Computed values

a free-standing (010) film of 6 cation layers cut from polar orthorhombic (Pca21) Hf0.5Zr0.5O2, polar axis c, Hf and Zr in alternate planes, 2×1 cell, bare, doped with 2 Gd for Hf and 1 O vacancy per 53 Å² cell, dopants in the outermost cation layer by r2SCAN+rVV10 (remark: not checked against measurements) → E_sol vs. Gd2O3 (bixbyite, consumed) and HfO2 (monoclinic, released) -0.200 eV per Gd, E_vac offset change vs. undoped film (dopant-side face − far face) -1.77 eV
a free-standing (001) film of 6 cation layers cut from polar orthorhombic (Pca21) ZrO2, polar axis c, 1×2 cell, with 2 × (OH⁻ added on the positive face and H⁺ added on the negative face), doped with 2 Gd for Zr and 1 O vacancy per 53 Å² cell, dopants in the outermost cation layer at the polarization's negative face by one-shot HSE06 on r2SCAN+rVV10 orbitals and geometries (remark: not checked against measurements; includes a lasting rearrangement of the host) → E_sol vs. Gd2O3 (bixbyite, consumed) and ZrO2 (monoclinic, released) -0.383 eV per Gd
a free-standing (101) film of 6 cation layers cut from tetragonal (P42/nmc) HfO2, indexed on a 3.6 × 3.6 × 5.2 Å cell, with 2 H2O taken up on each face, doped with 2 Gd for Hf and 1 O vacancy per 45 Å² cell, dopants in the second cation layer at the face with the lower vacuum level before doping by PBEsol on r2SCAN+rVV10 geometries (remark: not checked against measurements) → E_sol vs. Gd2O3 (bixbyite, consumed) and HfO2 (monoclinic, released) -0.433 eV per Gd